DFT results

Calculations on the L10 FePd (110) surface with DFT-r2SCAN yield a γ_surf of 1.95 J/m².
With DFT-r2SCAN, we obtain for the (110) surface of OsSi2 (C2/m) a γ_surf of 1.85 J/m².
Calculations on the Ti₃WC₄ (021) surface (Cmmm) with DFT-r2SCAN yield a γ_surf of 1.58 J/m².
Calculations on the Zn₂PdO₄ (211) surface (P4₁22) with DFT-r2SCAN (remark: may be polar) yield a γ_surf of 1.58 J/m².
Calculations on the (310) face of AgBi₂O₂(PO₄) (Pna2₁) with r²SCAN+rVV10 yield a γ_surf of 0.70 J/m².
With DFT-r2SCAN, we obtain for the Zr₃₀BeIn₄CBi₁₈ (101̄0) surface (P31m) a γ_surf of 0.95 J/m².
Calculations on the BaCu₂O₂ (110) surface (I4₁/amd) with r²SCAN+rVV10 yield a γ_surf of 0.98 J/m².
With DFT-r2SCAN, we obtain for the MgAs₂O₆ (110) surface (Pbcn) a γ_surf of 0.55 J/m².
Calculations on the Pb₁₆HgZr₁₅O₄₈ (011) surface (P1) with DFT-r2SCAN (remark: perhaps lowered by a distortion) yield a γ_surf of 0.85 J/m².
Calculations on the Sr₃Bi₂Si₃S₁₂ (110) surface (Ia3̄d) with r²SCAN+rVV10 (remark: may be polar) yield a γ_surf of 0.71 J/m².
With DFT-r2SCAN, we obtain for the CaNi₂In₂ (401̄) surface (C2/m) (NSP calculation) a γ_surf of 0.90 J/m².
Calculations on the (001) surface of CsRhPdSb2 (I-4m2) with r²SCAN+rVV10 yield a γ_surf of 0.41 J/m².